DFT results

When triclinic Gd3CuO6 (P-1, #2) (temperature: 300) is calculated with r2SCAN+U (remark: without scattering by spins), the maximum directional κ_L at room temperature from the r2SCAN+U phonon Boltzmann transport equation is 4.10 W m⁻¹ K⁻¹, the average lattice thermal conductivity of the isotopically pure crystal at room temperature (BTE, r2SCAN+U) is 3.70 W m⁻¹ K⁻¹, the κ_L along a at room temperature (BTE, r2SCAN+U) is 4.07 W m⁻¹ K⁻¹, the b-axis κ_L at room temperature from the phonon BTE with r2SCAN+U is 3.74 W m⁻¹ K⁻¹ and the r²SCAN+U Boltzmann transport lattice thermal conductivity κ_lat along [001] at room temperature is 3.30 W m⁻¹ K⁻¹.